Simulation summary

When C$_{2}$H$_{10}$Cl$_{2}$N$_{2}$ (P2$_{1}$/c, #14) is calculated with r2SCAN+rVV10, the effective hole mass along a direction tilted 4° from the c axis is 0.98 m₀, the m$_{h}$* (∥ b) is 2.7 m₀ and the hole effective mass m$_{h}$* at 4° from the (100) normal is 2.9 m₀.
When Zr$_{4}$CuAl (I422, #97) is calculated with DFT-r2SCAN, the modulus of rigidity (G) is 30.6 GPa, the E is 84.0 GPa, the Poisson's ratio ν is 0.37, the density is 6.32 g cm⁻³, the bulk modulus (K) is 109 GPa and the universal anisotropy index (5G_V/G$_{R}$ + K$_{V}$/K$_{R}$ − 6) is 2.2.